DFT results

| crystal | symmetry | case | theory | remark | result |
|---|---|---|---|---|---|
| 4H-SiC | P63mc | (Cl_C + As_Si) complex, 4H polytype, charge -1, C1 but nearly Cs symmetry, atom: the defect's Cl, with 3 Si as neighbours | HSE06 at r2SCAN's lattice | - | ωE (stiffest axis, all other atoms clamped) 329 cm-1 |
| rutile SnO2 | P42/mnm | N on O's site next to Sb on Sn's site, charge 0, Cs symmetry, atom: the defect's N, with 1 Sb and 2 Sn as neighbours | r2SCAN | - | ωE (stiffest axis, all other atoms clamped) 833 cm-1; single-atom vibrational frequency along the axis of intermediate stiffness with all other atoms frozen 696 cm-1; ν̃_E (softest axis, all other atoms fixed) 280 cm-1 |
| diamond cubic Si | Fd-3m | (Cr_i + Al_Si) complex, charge +1, Cs but nearly C3v symmetry, atom: the defect's Al, with 4 Si and 1 Cr as neighbours | r2SCAN | a nearby empty level may soften the modes too much | ωE (stiffest axis, all other atoms clamped) 438 cm-1; single-atom vibrational frequency along the axis of intermediate stiffness with all other atoms frozen 269 cm-1; ν̃_E (softest axis, all other atoms fixed) 221 cm-1; highest single-atom vibrational wavenumber in a 64-site cell with one k-point and all other atoms frozen 445 cm-1 |
| C | Fd-3m | (S_C + S_C) complex, charge +1, C2h symmetry, atom: the other of the defect's two S, with 3 C and 1 S as neighbours | PBEsol at r2SCAN's lattice | - | ωE (stiffest axis, all other atoms clamped) 774 cm-1 |
| cubic ZnTe | - | P_Te, charge -1, Td symmetry, atom: the defect's P, with 4 Zn as neighbours | r2SCAN | - | ωE (stiffest axis, all other atoms clamped) 311 cm-1; single-atom vibrational frequency along the axis of intermediate stiffness with all other atoms frozen 311 cm-1; ν̃_E (softest axis, all other atoms fixed) 311 cm-1 |
| wurtzite AlN | - | (Sc_Al + O_N) complex, charge -1, Cs symmetry, atom: the defect's O, with 3 Al and 1 Sc as neighbours | PBEsol at r2SCAN's lattice | - | ωE (stiffest axis, all other atoms clamped) 697 cm-1 |
| CuAu-I ordered InGaAs2 | - | (C_As + C_As) complex, In and Ga in alternate (001) planes (the real alloy is mostly random), charge +2, C1 symmetry, atom: one of the defect's two C, with 1 C and 1 Ga as neighbours | r2SCAN | - | ωE (stiffest axis, all other atoms clamped) 1344 cm-1; single-atom vibrational frequency along the axis of intermediate stiffness with all other atoms frozen 261 cm-1; ν̃_E (softest axis, all other atoms fixed) 206 cm-1 |